orthorhombic Ba5Bi4 (space group Cmce, No. 64) by r²SCAN+rVV10 -> nearest-neighbour spacing d(Bi–Bi) 3.07 Å, shortest Ba–Bi bond length 3.54 Å
cubic MoFe4Rh (space group F-43m, No. 216) by DFT (r2SCAN) -> nearest-neighbour spacing d(Fe–Fe) 2.37 Å, shortest Fe–Rh bond length 2.78 Å, shortest Mo–Fe bond length 2.78 Å
Ti4Pt2Ga5 (space group P2/m) by DFT (r2SCAN) -> shortest Pt–Ga bond length 2.56 Å, nearest-neighbour spacing d(Ga–Ga) 2.64 Å, shortest Ti–Pt bond length 2.68 Å
monoclinic Fr2U3Se8 (space group C2/m, No. 12) by r²SCAN+rVV10 -> shortest U–Se bond length 2.72 Å, shortest Fr–Se bond length 3.60 Å
rhombohedral BaLaSe2 (space group R-3m, No. 166) by r²SCAN+rVV10 -> shortest La–Se bond length 3.06 Å, shortest Ba–Se bond length 3.25 Å
RbK2SbF6 (space group R3) by DFT (r2SCAN) -> shortest Sb–F bond length 2.04 Å, shortest K–F bond length 2.55 Å, shortest Rb–F bond length 2.80 Å
monoclinic C8H6N4O8 (space group P21/c, No. 14) by r²SCAN+rVV10 -> shortest C–H bond length 1.08 Å, shortest O–N bond length 1.20 Å, shortest C–N bond length 1.32 Å, shortest C–O bond length 1.35 Å
KLiPuCl6 (space group P-31c) by r²SCAN+rVV10 -> shortest Li–Cl bond length 2.56 Å, shortest Pu–Cl bond length 2.60 Å, shortest K–Cl bond length 3.08 Å
orthorhombic LaCoS3 (space group Pnma, No. 62) by DFT (r2SCAN) -> shortest Co–S bond length 2.23 Å, shortest La–S bond length 2.93 Å
orthorhombic ZrGaAl (space group Pnma, No. 62) by DFT (r2SCAN) -> shortest Ga–Al bond length 2.52 Å, shortest Zr–Ga bond length 2.84 Å
tetragonal AgGeTeSe (space group P4mm, No. 99) by r²SCAN+rVV10 -> shortest Ge–Se bond length 2.39 Å, shortest Ag–Se bond length 2.78 Å, shortest Ge–Te bond length 2.85 Å
monoclinic Ca8Ag2Si (space group Cm, No. 8) by DFT (r2SCAN) -> shortest Ca–Ag bond length 2.99 Å, shortest Ca–Si bond length 3.05 Å
tetragonal YAl11 (space group I41/amd, No. 141) by DFT (r2SCAN) -> nearest-neighbour spacing d(Al–Al) 2.64 Å, shortest Y–Al bond length 3.40 Å
Y10Mg3Ni (space group P63/mmc) by DFT (r2SCAN) -> shortest Y–Ni bond length 2.76 Å, shortest Y–Mg bond length 3.12 Å
tetragonal BaRuZn2Ge (space group P4/mmm, No. 123) by DFT (r2SCAN) -> shortest Ru–Ge bond length 2.35 Å, shortest Ru–Zn bond length 2.46 Å, shortest Ba–Zn bond length 3.40 Å
monoclinic Rb2Li2RhO4 (space group C2/m, No. 12) by DFT (r2SCAN) -> shortest Li–O bond length 1.84 Å, shortest Rh–O bond length 2.04 Å, shortest Rb–O bond length 2.82 Å
monoclinic Ca2AlTiO6 (space group C2/m, No. 12) by DFT (r2SCAN) -> shortest Al–O bond length 1.87 Å, shortest Ti–O bond length 1.93 Å, shortest Ca–O bond length 2.39 Å
rhombohedral AlF3 by DFT (r2SCAN) -> shortest Al–F bond length 1.80 Å
orthorhombic AgPdAuO4 (space group Imma, No. 74) by DFT (r2SCAN) -> shortest Pd–O bond length 2.01 Å, shortest Au–O bond length 2.05 Å, shortest Ag–O bond length 2.19 Å
orthorhombic Sr3Zn2In (space group Cmmm, No. 65) by DFT (r2SCAN) -> shortest Sr–Zn bond length 3.36 Å, shortest Sr–In bond length 3.42 Å
Tl2PaPu2S6 (space group C2/m) by r²SCAN+rVV10 -> shortest Pa–S bond length 2.73 Å, shortest Pu–S bond length 2.79 Å, shortest Tl–S bond length 3.22 Å
monoclinic RbLiWBr6 (space group C2/c, No. 15) by r²SCAN+U+rVV10 -> shortest W–Br bond length 2.54 Å, shortest Li–Br bond length 2.68 Å, shortest Rb–Br bond length 3.36 Å
orthorhombic Sn6Br5Cl7 (space group Amm2, No. 38) by r²SCAN+rVV10 -> shortest Sn–Cl bond length 2.59 Å, shortest Sn–Br bond length 2.81 Å
orthorhombic Ca2NiRhSn4 (space group Amm2, No. 38) by DFT (r2SCAN) -> shortest Ni–Sn bond length 2.66 Å, shortest Rh–Sn bond length 2.73 Å, shortest Ca–Ni bond length 3.01 Å, shortest Ca–Rh bond length 3.02 Å